{"compound": "FGdI8O23Sn", "space_group": "P1", "method": "r²SCAN+rVV10", "bulk modulus K [GPa]": 36}
{"compound": "NaSn2As3", "space_group": "Cmc21", "method": "r²SCAN+rVV10", "bulk modulus K [GPa]": 20}
{"compound": "CuV2O6", "space_group": "P-1", "method": "r2SCAN", "bulk modulus K [GPa]": 39}
{"compound": "AlAsSZn", "space_group": "R3m", "method": "r2SCAN", "bulk modulus K [GPa]": 74}
{"compound": "Cu2Li2SeSiTe3", "space_group": "Cm", "method": "r2SCAN", "bulk modulus K [GPa]": 48}
{"compound": "SeSi5", "space_group": "Cmcm", "method": "r²SCAN+rVV10", "bulk modulus K [GPa]": 54}
{"compound": "C6FeN6Sn2", "space_group": "P-3", "method": "r²SCAN+rVV10", "bulk modulus K [GPa]": 23}
{"compound": "Ge2Ni3", "space_group": "Pnma", "method": "r2SCAN", "bulk modulus K [GPa]": 173}
{"compound": "Ca2Th2Ge3", "space_group": "I213", "method": "r2SCAN", "bulk modulus K [GPa]": 62}
{"compound": "WMoO6", "space_group": "P3", "method": "r²SCAN+U", "bulk modulus K [GPa]": 114}
{"compound": "MnGa15As15Se", "space_group": "R3m", "method": "r2SCAN", "bulk modulus K [GPa]": 70}
{"compound": "BrC7Ga4Sc2Zr10", "space_group": "R-3m", "method": "PBEsol", "bulk modulus K [GPa]": 137}
{"compound": "SrCa3Cu4N4", "space_group": "P-4m2", "method": "r2SCAN", "bulk modulus K [GPa]": 100}
{"compound": "Co16Fe7HfPSn7", "space_group": "F-43m", "method": "r2SCAN", "bulk modulus K [GPa]": 182}
{"compound": "BaNaO6SbZr", "space_group": "R-3", "method": "r2SCAN", "bulk modulus K [GPa]": 138}
{"compound": "erbium oxyfluoride", "space_group": "P21/c", "method": "r2SCAN", "bulk modulus K [GPa]": 142}
{"compound": "AlPt2Zr", "space_group": "P63/mmc", "method": "PBEsol", "bulk modulus K [GPa]": 195}
{"compound": "KMo3Te3", "space_group": "P63/m", "method": "r²SCAN+rVV10", "bulk modulus K [GPa]": 36}
{"compound": "ordered Ge0.5Si0.5", "space_group": "R-3m", "method": "r2SCAN", "bulk modulus K [GPa]": 84}
{"compound": "PdS2Se2SnSr", "space_group": "P4/nbm", "method": "r2SCAN", "bulk modulus K [GPa]": 33}
{"compound": "BaLa2O4", "space_group": "Pnma", "method": "r²SCAN+rVV10", "bulk modulus K [GPa]": 84}
{"compound": "Ni3GaSi5", "space_group": "Imm2", "method": "r2SCAN", "bulk modulus K [GPa]": 163}
{"compound": "B2GeO6Sr", "space_group": "R-3", "method": "r²SCAN+rVV10", "bulk modulus K [GPa]": 137}
{"compound": "O12Pt2Ru3Zn", "space_group": "Cmm2", "method": "r2SCAN", "bulk modulus K [GPa]": 237}